rev-vdW-DF2 run on NiCl₂* dissociation to NiCl* and Cl* on the Ni/Si-terminated NiSi(111) surface at a preadsorbed I coverage of 5.2 nm⁻², 1.16 nm² of surface per periodic cell (remark: this method missed its lab check on clean surfaces' barriers; the layer rearranges into a higher form than its reference, and a lower one may exist; the barrier may be too high, as the path starts above the reactants' lowest state; the saddle has no imaginary mode on a rigid slab; the saddle is mainly another motion than the bond's breaking) finished: reverse E_a relative to isolated adsorbed products = 1.08 eV
rev-vdW-DF2 run on loss of one H atom from adsorbed CH₃OH to the Mo(110) surface, leaving CH₃O* and H*, at an oxygen precoverage of 10.7 atoms per nm², 1.12 nm² of surface per periodic cell (remark: this method missed its lab check on clean surfaces' barriers; the layer rearranges into a lower form than its reference; the layer has a lower arrangement that the search missed) finished: reverse E_a relative to isolated adsorbed products = 1.94 eV
RPBE//rev-vdW-DF2 run on SiH₃CH₃* → CH₃* + SiH₃* on tetragonal MoSi₂(112) (Si-terminated) with 16.9 F/nm² preadsorbed, 1.24 nm² of surface per periodic cell (remark: the surface itself rearranges; the layer rearranges into a higher form than its reference, and a lower one may exist; the layer has a lower arrangement that the search missed; may include a further rebuilding of the surface) finished: reverse E_a relative to isolated adsorbed products = 2.44 eV
optB88-vdW//rev-vdW-DF2 run on the reaction AlH(CH3)2* → Al(CH3)2* + H* on Al-terminated γ-TiAl(110) precovered with 4.4 N(CH3)2 per nm², 1.37 nm² cell (remark: the same calculation in rev-vdW-DF2 missed its lab check on clean surfaces' barriers; the layer rearranges into a higher form than its reference, and a lower one may exist) finished: reverse E_a relative to isolated adsorbed products = 1.02 eV, transition-state energy referenced to the vapour-phase reactant = -0.75 eV, ΔE_a,app (covered − clean), with gas-phase reference states = 0.70 eV
rev-vdW-DF2 run on reaction SiH2Cl2* → SiH2Cl* + Cl* on Ni-terminated δ-Ni2Si(100) (axes b < a < c) precovered with 5.7 Cl per nm², 1.05 nm² of surface per periodic cell (remark: this method missed its lab check on clean surfaces' barriers; the barrier may be too high, as the path starts above the reactants' lowest state) finished: reverse E_a relative to isolated adsorbed products = 0.95 eV, transition-state energy referenced to the vapour-phase reactant = -0.54 eV, ΔE_a,app (covered − clean), with gas-phase reference states = 0.74 eV
optB88-vdW//rev-vdW-DF2 run on Si₃H₈* + F* ⟶ SiH₃SiH₂SiH₂* + HF* over the Si-terminated tetragonal-phase WSi₂(112) slab precovered with 14.5 F atoms per nm², 1.24 nm² of surface per periodic cell (remark: the same calculation in rev-vdW-DF2 missed its lab check on clean surfaces' barriers; the surface itself rearranges; the layer rearranges into a lower form than its reference; the layer rearranges into a higher form than its reference, and a lower one may exist; the layer has a lower arrangement that the search missed; may include a further rebuilding of the surface) finished: reverse E_a relative to isolated adsorbed products = 1.82 eV
r²SCAN+rVV10//rev-vdW-DF2 run on reaction Ru(acac)2* → Ru(acac)* + acac* on Al-terminated RuAl(100) precovered with 7.4 Al per nm², 1.61 nm² cell, acac: acetylacetonate (remark: the same calculation in rev-vdW-DF2 missed its lab check on clean surfaces' barriers; the surface itself rearranges) finished: reverse E_a relative to isolated adsorbed products = 1.44 eV
r²SCAN+rVV10//rev-vdW-DF2 run on SiH₄* → SiH₃* + H* elementary reaction on Si-terminated PtSi ((011) facet, axes b < a < c) with an Si precoverage of 15.8 per nm², 1.58 nm² of surface per periodic cell (remark: the same calculation in rev-vdW-DF2 missed its lab check on clean surfaces' barriers; the surface itself rearranges; the layer rearranges into a lower form than its reference; an adsorbed state may be short-lived; the search may have missed a lower arrangement of the layer) finished: reverse E_a relative to isolated adsorbed products = 1.75 eV
optB88-vdW//rev-vdW-DF2 run on the reaction SiCl4* → SiCl3* + Cl* on Si-terminated NiSi2(111) precovered with 13.0 Si per nm², 1.15 nm² cell (remark: the same calculation in rev-vdW-DF2 missed its lab check on clean surfaces' barriers; the surface itself rearranges; the saddle is mainly another motion than the bond's breaking) finished: reverse E_a relative to isolated adsorbed products = 1.71 eV
RPBE//rev-vdW-DF2 run on Si₂H₆(ads) → SiH₃SiH₂(ads) + H(ads) on TaSi₂(101̄2) (Si termination, Si precoverage 11.8 nm⁻²), 1.53 nm² of surface per periodic cell finished: reverse E_a relative to isolated adsorbed products = 2.03 eV, transition-state energy referenced to the vapour-phase reactant = 1.01 eV
RPBE//rev-vdW-DF2 run on HCOOH* dissociation to HCOO* + H* on CH₂CHCH₂/Rh(211) with 2.8 CH₂CHCH₂ species/nm², 1.07 nm² of surface per periodic cell finished: reverse E_a relative to isolated adsorbed products = 0.90 eV, ΔE_a,app (covered − clean), with gas-phase reference states = 0.50 eV
optB88-vdW//rev-vdW-DF2 run on the reaction SiH2I2* → SiHI2* + H* on Si-terminated IrSi(011) (axes b < a < c) precovered with 19.1 Ir per nm², 1.57 nm² cell (remark: the same calculation in rev-vdW-DF2 missed its lab check on clean surfaces' barriers; the surface itself rearranges; an adsorbed state may be short-lived; the saddle has no imaginary mode on a rigid slab) finished: reverse E_a relative to isolated adsorbed products = 2.13 eV
RPBE//rev-vdW-DF2 run on the reaction Si3H8* → SiH3SiH2SiH2* + H* on Co/Si-terminated CoSi(100) precovered with 0.6 iPr-dad per nm², 1.56 nm² cell, iPr-dad: 1,4-diisopropyl-1,4-diazabutadiene (remark: an adsorbed state may be short-lived) finished: reverse E_a relative to isolated adsorbed products = 0.35 eV
RPBE//rev-vdW-DF2 run on the reaction SiF4* → SiF3* + F* on Si-terminated MnP-type RhSi(011) (axes b < a < c) precovered with 15.2 Si per nm², 1.58 nm² cell finished: reverse E_a relative to isolated adsorbed products = 1.74 eV, transition-state energy referenced to the vapour-phase reactant = 1.10 eV
RPBE//rev-vdW-DF2 run on surface reaction N₂H₄(ads) + F(ads) → NH₂NH(ads) + HF(ads) on Ru(0001) bearing 11.8 preadsorbed F per nm², 1.02 nm² of surface per periodic cell (remark: an adsorbed state may be short-lived) finished: reverse E_a relative to isolated adsorbed products = 1.14 eV
RPBE//rev-vdW-DF2 run on SiH₃Cl(ads) → SiH₃(ads) + Cl(ads) on Si-terminated NbSi₂(101̄2), CH₃O-precovered at 7.8 nm⁻², 1.53 nm² of surface per periodic cell (remark: the surface itself rearranges; the layer rearranges into a higher form than its reference, and a lower one may exist; the saddle has no imaginary mode on a rigid slab; the barrier may be too low, as DFT didn't follow the whole path) finished: reverse E_a relative to isolated adsorbed products = 1.50 eV
r²SCAN+rVV10//rev-vdW-DF2 run on surface reaction SiH₂Cl₂* → SiH₂Cl* + Cl* on the silicon-terminated (111) face of C54-phase TiSi₂ at an initial CH₃CH(CH₃)O coverage of 4.4 per nm², 1.36 nm² of surface per periodic cell (remark: the same calculation in rev-vdW-DF2 missed its lab check on clean surfaces' barriers; the surface itself rearranges; the layer rearranges into a higher form than its reference, and a lower one may exist; the layer has a lower arrangement that the search missed; counts from the reactant's rearranged layer; the top may be too high, as its layer is in a higher form than the reactant's; the search may have missed a lower arrangement of the layer; getting through the layer probably has a higher barrier) finished: reverse E_a relative to isolated adsorbed products = 0.67 eV
r²SCAN+rVV10//rev-vdW-DF2 run on the reaction CoCl2* → CoCl* + Cl* on Si-terminated CoSi2(111) precovered with 5.4 Co per nm², 1.12 nm² cell (remark: the same calculation in rev-vdW-DF2 missed its lab check on clean surfaces' barriers; may include the slab's own magnetism) finished: reverse E_a relative to isolated adsorbed products = 0.22 eV
RPBE//rev-vdW-DF2 run on reaction H2* → 2 H* on Ru/Si-terminated CsCl-type RuSi(110) precovered with 14.4 Si per nm², 0.97 nm² of surface per periodic cell (remark: the surface itself rearranges) finished: reverse E_a relative to isolated adsorbed products = 1.42 eV
r²SCAN+rVV10//rev-vdW-DF2 run on bond scission step HCN* → CH* + N* on the Al/Co-terminated (110) facet of CoAl decorated with Al adatoms at 14.3 nm⁻², 0.91 nm² of surface per periodic cell (remark: the same calculation in rev-vdW-DF2 missed its lab check on clean surfaces' barriers; the surface itself rearranges; the slab's lower magnetic state isn't used) finished: reverse E_a relative to isolated adsorbed products = 2.62 eV
optB88-vdW//rev-vdW-DF2 run on reaction Ni(dmap)* → Ni* + dmap* on Al/Ni-terminated NiAl(110) precovered with 5.3 Al(CH3) per nm², 0.94 nm² cell, dmap: 1-dimethylamino-2-propoxide (remark: the same calculation in rev-vdW-DF2 missed its lab check on clean surfaces' barriers; an adsorbed state may be short-lived; the saddle has no imaginary mode on a rigid slab; a lower path may have been missed; DFT didn't follow the whole path) finished: reverse E_a relative to isolated adsorbed products = 0.92 eV
rev-vdW-DF2 run on dissociation of adsorbed SiH₄ into adsorbed SiH₃ and H on the F-covered, Si-terminated Mo₃Si(110) surface (17.7 F nm⁻²), 1.35 nm² of surface per periodic cell (remark: this method missed its lab check on clean surfaces' barriers; the surface itself rearranges; the layer rearranges into a higher form than its reference, and a lower one may exist; the barrier may be too high, as the path starts above the reactants' lowest state) finished: reverse E_a relative to isolated adsorbed products = 0.58 eV
optB88-vdW//rev-vdW-DF2 run on surface step Al(CH₃)₃(ads) → Al(CH₃)₂(ads) + CH₃(ads) on Al/Sc-terminated Al₃Sc(111) with a preadsorbed N(CH₃)₂ coverage of 4.3 nm⁻², 1.16 nm² of surface per periodic cell (remark: the same calculation in rev-vdW-DF2 missed its lab check on clean surfaces' barriers; the saddle has no imaginary mode on a rigid slab; the layer rearranges into a higher form than its reference, and a lower one may exist; the barrier may be too low, as DFT didn't follow the whole path) finished: reverse E_a relative to isolated adsorbed products = 1.33 eV, transition-state energy referenced to the vapour-phase reactant = 0.26 eV
rev-vdW-DF2 run on H₂* + Cl* → HCl* + H* at the (110) facet of RhAl terminated by both Al and Rh, with 6.9 Cl per nm² already preadsorbed, 1.01 nm² of surface per periodic cell (remark: this method missed its lab check on clean surfaces' barriers; an adsorbed state may be short-lived) finished: reverse E_a relative to isolated adsorbed products = 0.45 eV